[r2SCAN with HSE06 band edges] Ir2Si/AlGaN2(0001) (remark: this method failed its lab check): barrier height ΦBn = 2.03 eV, barrier height ΦBp = 2.15 eV
[r2SCAN with HSE06 band edges] PtSn on ZnO(000-1) (remark: this method failed its lab check): barrier height ΦBn = 0.55 eV, barrier height ΦBp = 1.95 eV
[r2SCAN+rVV10 with HSE06 band edges] rhombohedral Pt2Te3(0001)/rhombohedral CaSnF6(01-12) Schottky contact (remark: this method failed a lab check: a barrier's change between two metals on one substrate): barrier height ΦBn = 1.30 eV, barrier height ΦBp = 6.67 eV
[r2SCAN+rVV10 with HSE06 band edges] rhombohedral oxyfluoride-structured YOF(0001) covered by Y(0001): barrier height ΦBn = 1.42 eV
[r2SCAN+rVV10 with HSE06 band edges] MgCu2-type YPt2(100)/hexagonal LaSeF(10-10) Schottky contact (remark: this method failed a lab check: a barrier's change between two metals on one substrate): barrier height ΦBn = 0.12 eV, barrier height ΦBp = 2.32 eV
[r2SCAN with HSE06 band edges] MoP/ZnO(10-10) (remark: this method failed its lab check): barrier height ΦBn = -0.15 eV, barrier height ΦBp = 2.65 eV
[r2SCAN+rVV10 with HSE06 band edges] cubic Laves phase YRh2(100)/polar orthorhombic ZrO2(100) Schottky contact (remark: this method failed a lab check: a barrier's change between two metals on one substrate): barrier height ΦBn = 1.35 eV, barrier height ΦBp = 4.16 eV
[r2SCAN with HSE06 band edges] TiAl/CdSe(000-1) (remark: this method failed a lab check: a barrier's change between two contacts on one III–V crystal; this method failed a lab check: a barrier's change between two nitrides or other such compounds on Si or Ge): barrier height ΦBn = 0.21 eV, barrier height ΦBp = 1.20 eV
[r2SCAN+rVV10 with HSE06 band edges] tetragonal YSi2(001)/tetragonal CdZnTe2(001) [zincblende (100)] Schottky contact (remark: this method failed a lab check: a barrier's change between two metals on one substrate): barrier height ΦBn = 1.03 eV, barrier height ΦBp = 0.50 eV
[r2SCAN+rVV10 with HSE06 band edges] fcc Ni(100)/α-B6O(01-12) Schottky contact (remark: this method failed a lab check: a barrier's change between two metals on one substrate): barrier height ΦBn = 1.43 eV, barrier height ΦBp = 1.37 eV
[r2SCAN+rVV10 with HSE06 band edges] La-ended X1 oxyorthosilicate-structured La2SiO5(010) covered by Cu(111): barrier height ΦBn = 2.54 eV
[r2SCAN+rVV10 with HSE06 band edges] cubic LaZn(111)/hexagonal Sc2O2S(0001) Schottky contact (remark: this method failed a lab check: a barrier's change between two metals on one substrate): barrier height ΦBn = 0.47 eV, barrier height ΦBp = 2.77 eV
[r2SCAN] Ti_Ni at the NiSi(001)/Si(001) interface, 1.12 × 10¹⁴ atoms per square centimeter (remark: an idealized interface; this method failed its lab check): n-type Schottky barrier height = 0.61 eV, Schottky barrier height for holes = 0.17 eV
[r2SCAN with HSE06 band edges] ErSi on Si(001), with segregated Se (remark: this method failed its lab check; 4f levels left out): barrier height ΦBn = 0.36 eV, barrier height ΦBp = 0.76 eV
[r2SCAN with HSE06 band edges] GdSi on GaP(001) (remark: this method failed a lab check: a barrier's change between two contacts on one III–V crystal; this method failed a lab check: a barrier's change between two nitrides or other such compounds on Si or Ge; 4f levels left out): barrier height ΦBn = 0.83 eV, barrier height ΦBp = 1.40 eV
[r2SCAN with hybrid band edges] 4H-SiC covered by Hf0.1Zr0.9O2 (remark: a learned potential made the glass; this method failed a lab check: barrier for electrons): conduction band offset (CBO, Hf0.1Zr0.9O2 relative to 4H-SiC) = 0.407 eV